Calculated properties

Within HSE06 on r2SCAN geometries, an In atom (bonded to 6 O; 3.20 Å from the defect) at interstitial H (charge -1; as H on metal; nearest metals Zn at 1.8 Å, In at 1.9 Å, Ga at 2.7 Å, In at 3.2 Å and Ga at 3.2 Å) in a-InGaZnO (In:Ga:Zn = 1:3:2) (remark: such values missed their lab check, which had only other elements; a learned potential made the glass; usually not the lowest form at this charge) is found to have a quadrupole coupling C_Q of ¹¹⁵In of -256 MHz.
Within PBEsol on r2SCAN geometries, Cu-site Pd at the (111) ESF in copper (Fm-3m) (remark: not checked against measurements) is found to have a segregation energy (on the site nearest the fault plane, negative if bound) of 0.011 eV and a segregation energy (on the lowest site near the fault, negative if bound) of 0.005 eV.
a free-standing ZrO2 slab (parent phase: monoclinic P21/c, orientation: (-101), cation layers: 6) (nothing adsorbed on either face) was studied in r2SCAN+rVV10 (remark: not checked against measurements), where its surface energy (mean of both faces) equals 1.60 J/m2, its energy relative to the bulk monoclinic (P21/c) phase equals 590.1 meV per cation and its magnitude of the difference between its faces' vacuum levels equals 0.00 eV.
Sn on Hf's site next to a vacancy of O in monoclinic HfO2 (P21/c) (on the O site with 3 Hf neighbours at a mean 2.08 Å, net spin 0 μB at charge 0 and 1 μB at charge -1) was studied in DD-r2SCAN, where its transition level above valence band (0/-1) equals 5.17 eV and its transition level below conduction band (0/-1) equals 1.41 eV.
An ordered monolayer of the phosphonic acid C4H11O3P (R-PO(OH)2 → RPO3H* + H*, R = butyl, H* on a surface anion) on clean anatase TiO2(101) surface was studied in r2SCAN+rVV10 on rev-vdW-DF2 geometries (remark: not checked against measurements; a small difference, which magnifies errors; at one density or more, protons moved, so the layer isn't quite the equation's product), where its reaction energy per added molecule (on going from 3.45 to 5.17 per nm², negative if favourable) equals -1.7 eV.
Within transition-state theory on r2SCAN+rVV10, one NO molecule in hydrogenated a-C containing 36 atom % H (C96H54 supercell) (one simulation cell's bottleneck, ring of 17 C atoms, centered 1.46 Å from the closest atom of the pristine glass, closest contact N···H = 1.98 Å) (remark: not checked against measurements; the glass is a bond-switching model; the search can miss sites where the gas takes an electron or reacts; a lower path may be missing; uncertain by an order of magnitude or more; a real film may be far more permeable) is found to have a log10 of the permeability in mol/(m s Pa) (that cell's, dilute gas, 200 °C) of -31.1 and a log10 of the permeability in mol/(m s Pa) (that cell's, dilute gas, 400 °C) of -26.5.
Within DFT (LDA), polar orthorhombic ZrO2 (space group 29) with cation-site Nd at 6.25% and compensating O vacancies on 1.56% of the O sublattice ((111) thin film under 0% epitaxial strain, equal biaxial, one Zr30Nd2O63 SQS supercell, single-domain, Cartesian 1 along the longest lattice vector of the polar cell, 3 along +P with fluorite as the zero of polarization) (remark: not checked against measurements) is found to have a piezoelectric constant d33,f of a clamped film (along its normal) of -2.15 pm/V.
Within B2GP-PLYP-D3(BJ)//ωB97X-D3(BJ), Cl atom elimination from Sn(SiCl3)Cl3 upon gas-phase electron capture to leave the Sn(SiCl3)Cl2⁻ anion (remark: not checked against measurements) is found to have a thermochemical threshold energy at 0 K of -0.31 eV.
A surface Ti atom (bonded to 5 N, and to F of the adsorbate; level with the adsorbate-free surface's top heavy atom; Ti-N 2.03 to 2.24 Å, Ti-adsorbate F 2.03 Å; one of 2 alike) beside intact adsorbed WF6 on bare (100) face of TiN (adsorption density 0.86 nm⁻²) was studied in r2SCAN on r2SCAN+rVV10 geometries, where its Bader charge of Ti (ground state) equals 1.93 e and its Bader charge of Ti (with the core hole, counting its charge) equals 1.55 e.
Nb3Ir (Pm-3n) (structure optimized with r2SCAN) was studied in r2SCAN + spin-orbit coupling + Boltzmann transport with a constant relaxation time (remark: the same calculation in r2SCAN missed its lab check on Hall coefficients for a constant mean free path; the mean Hall coefficient's sign depends on the scattering that is assumed), where its ordinary weak-field Hall coefficient at 295 K (negative if electron-like) equals 0.357 ×10⁻¹⁰ m³/C.
O in place of one Ta atom 1.2 Å below the Si-terminated TaSi2(10-12) surface (O relaxes off the site) was studied in RPBE on rescaled rev-vdW-DF2 geometries (remark: the same calculation in rev-vdW-DF2 missed its lab check on pure metals; metastable, as the impurity lies lower away from the site), where its substitution energy (O taken from gaseous H2O minus H2, Ta returned to solid Ta) equals 1.80 eV and its segregation energy (from the like site 4.2 Å deep, negative if this site is favored) equals -2.52 eV.
Within DFT (r2SCAN), a Ga atom (bonded to 4 O; 3.45 Å from the defect) at interstitial H (charge -1; as H on metal; nearest metals Ga at 1.6 Å, In at 2.9 Å, Zn at 2.9 Å, In at 3.1 Å and Zn at 3.1 Å) in amorphous InGaZnO4 of low density (4.75 g/cm³) (remark: such values missed their lab check; a learned potential made the glass; the structure isn't a minimum in HSE06; usually not the lowest form at this charge; includes a lasting rearrangement of the glass) is found to have a quadrupole coupling C_Q of ⁷¹Ga of -23.0 MHz and a field-gradient asymmetry η of 0.29.
The etch step *AlF + *N + HF(g) + H2O(g) → *AlF-F + *N-H + H2O(g) (HF splitting its H-F bond over AlF and N, with H2O as the proton's relay) on AlN(0001), with three F for every four top Al atoms (at a site with one N that starts bonded to Al at 1.91, Al at 1.93, Al at 1.94 and Al at 1.95 Å, 1.00 nm² cell) was studied in r2SCAN+rVV10 (remark: not checked against measurements; the polar slab has an unscreened field), where its co-adsorption energy of both molecules before reaction (negative if bound) equals -3.99 eV.
Within rev-vdW-DF2, the dissociation of adsorbed Al(CH3CH(CH3)O)I into Al(CH3CH(CH3)O)* and I* on Al-terminated γ-TiAl(110) is found to have a Al-I distance in the transition state (breaking bond) of 3.64 Å, a magnitude of the transition state's imaginary frequency (rigid slab) of 20 cm-1, a net Bader charge on the adsorbate in the transition state of -1.33 e and a zero-point correction to the forward barrier of -0.01 eV.
Within ωB97M-V/SMD//B3LYP-D4, wet-chemical Ge-Si bond oxidation in SiGe (GeH2(SiH3)-SiH3 cluster) by aqueous H2O2 containing HCl (3 additional explicit water molecules, 1 M preassociated etchant, single-step oxidation) (remark: this method missed its lab check; ωB97M-V's barriers for Ge and SiGe are far above those from measured etch rates) is found to have a gas-phase electronic part of the Gibbs energy barrier at 25 °C of 78.3 kJ/mol, a continuum solvation part of the Gibbs energy barrier at 25 °C of 13.2 kJ/mol, a zero-point part of the Gibbs energy barrier at 25 °C of -2.3 kJ/mol, a thermal enthalpy part of the Gibbs energy barrier at 25 °C of 0.9 kJ/mol and an entropic (-TΔS) part of the Gibbs energy barrier at 25 °C of 50.6 kJ/mol.
Within r2SCAN+rVV10//rev-vdW-DF2, SiHBr adsorbed on Si-terminated ZrSi2(021) (axes c < a < b) (remark: the same calculation in rev-vdW-DF2 missed its lab check) is found to have a formation energy (against SiH4(g), HBr(g) and H2(g)) of -1.82 eV.